First-principles data

r²SCAN predicts that S on a Cu site at the metastable structure of the coincident-site interface of θ-CuAl₂(001) (Al termination) with WC-type TaN(0001) (Ta termination) (on the most open Cu position, 1 solute per 1.08 nm², 3:15 surface-cell ratio, 15° in-plane rotation, TaN under 0.1% and -3.7% strain) (remark: not checked against measurements; an idealized interface, with no sites tried inside the TaN; the clean interface may be only metastable) has a segregation energy from its most stable form, off the lattice sites beside an empty Cu site, in bulk CuAl2 (negative if bound) of -1.71 eV.

RPBE predicts that S substituting for Cu at the coincidence interface of Al-terminated θ-CuAl2(001) with Ti(0001) (one solute atom per 1.08 nm², with Ti strained 0.1% and -3.6% to fit a 3:15 surface-cell match at 15° rotation) (remark: not checked against measurements; an idealized interface, with no sites tried inside the Ti; the partner has distorted; the interface was relaxed in a higher electronic state; the solute relaxes over 1 Å off that site) has a segregation energy from its most stable form, off the lattice sites beside an empty Cu site, in bulk CuAl2 (negative if bound) (most stable site) of -2.07 eV.

r²SCAN gives the S_Cu substitutional defect at the (112) symmetric [1-10]-tilt grain boundary in θ-CuAl₂ (solute swapped for a Cu atom 1.7 Å from the plane of the boundary, one per 0.83 nm² of boundary area) (remark: not checked against measurements; the solute relaxes over 1 Å off that site) a segregation energy from its most stable form, off the lattice sites beside an empty Cu site, in bulk CuAl2 (negative if bound) of -0.55 eV.